DFT results

Formula; Space group; Case; Theory; Remark; Result; expt.
B1 CdO(001) slab; -; 7.2 Å film; DFT-PBE; -; surface energy 0.5 J m-2; CdO (Fm-3m): mean surface energy = 0.5 J/m² (rough surface enthalpy from heat of dissolution of powder, heat of solution calorimetry)
ordered AlP0.2As0.8(11-20) slab; R3m, No. 160; 6.0 Å film; HSE03; -; E_vac − E_CBM 5.0 eV; -
CuCa2O2Cl2(100) slab; I4/mmm, No. 139; 5.7 Å film; DFT-PBEsol; -; E_vac − EF 4.7 eV; -
c-In2O3; -; -; DFT-PBEsol; -; unit-cell parameter a 10.17 Å; a = 10.118 Å (bulk)
ordered Hf0.5Zr0.5S3; Pm, No. 6; 2D form, 1 layer; PBE0@PBE; doubtful; IP 6.9 eV; -
Ag2ScLi2; C2/m, No. 12; point defect Li_Ag⁰, 30-atom cell; DFT-PBEsol; -; "average displacement of first-nearest-neighbor atoms away from the defect site 0.025 Å; largest atomic shift in the host crystal 0.152 Å"; -
CrCS; Pmn2_1, No. 31; point defect V_C⁰, 24-atom cell, from the pure elements; DFT-PBEsol; -; energy of formation -1.1 eV; -
B2 GdAg; Pm-3m; -; DFT-PBEsol; -; "DOS near EF (about ±0.4 eV) 1.953 states/eV per atom; spin polarisation in the vicinity of the Fermi level -48.30 %; maximum spin magnetic moment on a single atom 6.825 μB"; -